Computed values

At the HSE06 level, Mg$_2$InSbO$_6$ (space group R3) shows a calculated E$_{gap}$ of 4.07 eV.

According to r²SCAN, CeCmO$_4$ (space group R-3m) has a calculated E$_{gap}$ of 0.00 eV.

At the r²SCAN level, Lu$_5$MgAl$_5$SiO$_{18}$ (space group P2$_1$) shows a calculated E$_{gap}$ of 6.61 eV.

At the PBEsol level, La$_2$RuRhGe$_2$(001) (space group P-4m2) shows a γ$_{surf}$ of 0.49 J m-2.

At the r²SCAN level, Mg$_3$Ga$_6$As$_8$ (space group Pmm2) shows a volumetric mass density of 4.63 g/cm³ and a cohesive energy of the solid of 3.10 eV/atom.

At the r²SCAN level, PdCu5Au6 (space group P4/mmm) shows a formation enthalpy of -0.07 eV/atom.

At the r²SCAN level, CsHgCl3 (space group P32) shows a clamped-ion permittivity ε$_∞$ computed with the r2SCAN functional of 3.58.

According to r²SCAN, tetragonal perovskite TiSnO$_3$ has a shear elastic modulus of 41 GPa and a Young's modulus of 103 GPa.

According to r²SCAN, Ti2Be17 (space group R-3m) has a magnetic moment of 0.00 μB per atom.

According to r²SCAN+rVV10, AcB3O6 (space group R-3c) has a mean atomic volume of 12.2 Å^3/atom.

According to r²SCAN, SrNd$_2$Ga$_2$O$_7$ (space group P2$_1$/c) (remark: 4f levels left out) has a calculated minimum vertical gap between the valence and conduction bands of 3.63 eV.

According to r²SCAN+U+rVV10, the (10-10) face of TlFe(CO$_3$)(SeO$_3$) (space group P31c) has a γ$_{surf}$ of 0.62 J m-2.

According to r²SCAN, Na$_4$Nb$_2$SbAsO$_{12}$ (space group C2) has a mean atomic volume of 13.2 Å^3/atom.

At the r²SCAN level, La$_2$BiO$_2$(10-1) (space group P2$_1$/c) shows a γ$_{surf}$ of 0.84 J m-2.

At the r²SCAN level, a neutral vacancy on the carbon sublattice in Ti$_5$V$_4$C$_6$ (space group C2/m) (at the C-rich extreme) shows a formation energy E$_f$ of 2.51 eV.

According to r²SCAN, MoAuB$_2$ (space group P3m1) has a mean atomic volume of 11.4 Å^3/atom.

At the r²SCAN level, ordered Ga$_{1.5}$Al$_{0.5}$O$_3$ (space group Cm) shows a volumetric mass density of 5.42 g/cm³, a signed distance to the hull of all other phases (positive above) of 5 meV atom⁻¹ and a cohesive energy of the solid of 5.30 eV/atom.

According to r²SCAN, helium at an interstitial site in YHf$_2$Zr$_{10}$C$_8$O$_8$ (space group R-3m) has a binding energy of an extra helium atom to the host lattice of -0.27 eV, a relaxation volume of one He interstitial of 2.8 Å^3 and a Δμ$_{tot}$ of the cell upon incorporation of a single He atom of 0.00 Bohr magnetons.

According to r²SCAN, Hf2FeIr5B2 (space group P4/mbm) has a volumetric mass density of 17.13 g/cm³, a signed distance to the hull of all other phases (positive above) of 70 meV atom⁻¹, a cohesive energy of the solid of 7.30 eV/atom and a density of states at the Fermi energy of 0.30 per eV per atom.

According to HSE06, Rb$_5$NaAl$_3$O$_3$(BO$_3$)$_3$ (space group P-6) has a calculated E$_{gap}$ of 4.34 eV.

At the HSE06 level, BaSc2Te4 (space group Pnma) shows a calculated E$_{gap}$ of 1.10 eV.

At the PBEsol level, SrY$_9$Ga$_2$S$_8$(301) (space group P2/m) shows a γ$_{surf}$ of 0.71 J m-2.

According to r²SCAN+rVV10, Mg5Cd3Hf4O16 (space group C2) has a formation enthalpy of -2.97 eV/atom.

At the r²SCAN level, CaMgAl$_2$Si$_2$N$_6$(010) (space group Pc) shows an ionization potential (IP) of 4.74 eV.

According to r²SCAN, Mg$_9$Ge$_2$S$_8$ (space group R3m) has a K$_0$ of 59 GPa.

At the the study of a defect (r²SCAN, against HSE06's band edges, with one trapped carrier's self-interaction removed) level, hydrogen at an interstitial site in Ra$_3$Sn$_2$Te$_6$ (space group R-3c) shows an energy of formation of the defect with the Fermi energy at the gap centre, in the growth limit that favours it of 1.38 eV.

According to r²SCAN+U, Mn$_8$Sb$_{15}$O$_{29}$(AsO$_4$) (space group Pm) has a K$_0$ of 47 GPa.

At the r²SCAN+rVV10 level, Sr4SnO6 (space group R-3c) shows a K$_0$ of 101 GPa.

At the r²SCAN+rVV10 level, YSbO$_3$ (space group R-3) shows a volumetric mass density of 4.81 g/cm³, a signed distance to the hull of all other phases (positive above) of 171 meV atom⁻¹ and a cohesive energy of the solid of 5.74 eV/atom.

According to r²SCAN (on a learned potential's structures, which DFT didn't relax again where its forces were small, with any size correction from that potential's own relaxations), double perovskite Sr2AlTaO6 (space group Fm-3m) (ion: H, by: interstitial, directions: 3) (remark: here with no correction for the supercell's size) has a 3D percolation barrier for interstitial H migration of 0.61 eV.

At the HSE06 level, LiSc$_2$HfTiN$_5$ (space group P4$_1$) shows a magnetic moment of 0.00 μB per atom.

At the r²SCAN+rVV10 level, Sn(SO$_4$)F$_2$(010) (space group P2$_1$/c) shows a semilocal IP of 9.94 eV and an electron affinity (semilocal DFT) of 6.51 eV.